DFT results

Within DFT-r2SCAN, a (001)-oriented surface of Sr2Ag3Au [Cm] (top layer SrAu, then Ag) is found to have a work function of 2.55 eV. Within r²SCAN with HSE06 band edges, an In vacancy defect (VIn) in In2AlN3 [Cmc2_1] (remark: further charges may be stable) is found to have a transition level above valence band (+3/0) of 0.89 eV, a transition level below conduction band (+3/0) of 1.17 eV, a transition level above valence band (0/-1) of 1.53 eV, a transition level below conduction band (0/-1) of 0.53 eV, a transition level above valence band (-1/-2) of 1.81 eV and a transition level below conduction band (-1/-2) of 0.25 eV. Within DFT-HSE06, a (001)-oriented surface of CoSi3P3 [P2_1] (top layer Si, then SiP, from the bulk band edges) is found to have an ionization potential of 5.50 eV. Ta at an interstitial site (Ta_i) in germanium was studied in r²SCAN with HSE06 band edges, where its unpaired electrons (charge +1) equals 0.00 and its unpaired electrons (charge 0) equals 1. Within r²SCAN with HSE06 band edges, a S-on-Zn antisite defect (SZn) in 4H-zinc sulfide (2b site (1/3, 2/3, 0.25)) is found to have a transition level above valence band (+2/+1) of 0.17 eV, a transition level below conduction band (+2/+1) of 3.24 eV, a transition level above valence band (+1/0) of 0.67 eV, a transition level below conduction band (+1/0) of 2.74 eV, a transition level above valence band (0/-1) of 1.96 eV and a transition level below conduction band (0/-1) of 1.45 eV. Within r²SCAN+rVV10 with HSE06 band edges, a P vacancy defect (VP) in Ca6Sb2AsP [P2_1/c] (remark: further charges may be stable) is found to have a zero phonon line (electron capture at charge +2) of 0.92 eV, a relaxation energy (electron capture at charge +2) of 0.36 eV, a mean phonon energy (electron capture at charge +2) of 21 meV, a lower bound on the Huang Rhys factor (electron capture at charge +2) of 16.8, a classical barrier to nonradiative capture (electron capture at charge +2) of 0.22 eV and an emission peak if radiative (electron capture at charge +2) of 0.56 eV. Within DFT-r2SCAN, a (110)-oriented surface of copper tungstate [P-1] (top layer O, then WO, from the bulk band edges) is found to have an ionization potential of 7.76 eV. A (102)-oriented surface of Ag2GaBS4 [I-4] (top layer S, then Ag2GaBS, from the bulk band edges) was studied in DFT-r2SCAN, where its electron affinity equals 3.84 eV. O-site C (CO) in terbium phosphate [I4_1/amd] was studied in DFT-HSE06 (remark: further charges may be stable; 4f levels left out), where its transition level above valence band (0/-1) equals 4.17 eV, its transition level below conduction band (0/-1) equals 3.71 eV, its transition level above valence band (-1/-2) equals 5.17 eV and its transition level below conduction band (-1/-2) equals 2.71 eV. Within r²SCAN with HSE06 band edges, Sn on Bi's site in BiSb3O9 [P21/m] (in equilibrium with the phases into which the crystal would decompose) is found to have a formation energy with Fermi level in mid gap of 1.68 eV. Ag vacancy in KAgHfTe2Se [P21/m] (in the growth that favours it most) was studied in r²SCAN+rVV10 with HSE06 band edges, where its formation energy with Fermi level in mid gap equals 0.01 eV. Within DD-RSH-CAM, a S vacancy defect (VS) in CaCu2S2 [P-3m1] (remark: further charges may be stable) is found to have a transition level above valence band (+2/0) of 0.73 eV and a transition level below conduction band (+2/0) of 2.22 eV. Within r²SCAN with HSE06 band edges, Cl on O's site in ZrSi2O6 [C2/c] (site 8f at 0.14 0.26 0.21) (remark: further charges may be stable) is found to have an emission width at 300 K (hole capture at charge 0) of 0.73 eV. Within DFT-HSE06, Al on Zr's site next to Ca on Zr's site in monoclinic ZrO2 [P21/c] (remark: the host may rearrange around Al_Zr–Ca_Zr(-1)) is found to have a metastable transition level above valence band (-1/-2) of 2.10 eV and a metastable transition level below conduction band (-1/-2) of 3.11 eV. A (100)-oriented surface of cubic strontium germanate (top layer a half-occupied layer of SrO, then GeO2) was studied in DFT-r2SCAN, where its outer atoms move out from slab middle (Sr) equals 0.05 Å and its outer atoms move out from slab middle (O) equals -0.21 Å. A (010)-oriented surface of CuSn2Sb3 [Cc] (top layer Sn, then Sb) was studied in r²SCAN+rVV10, where its work function equals 4.71 eV.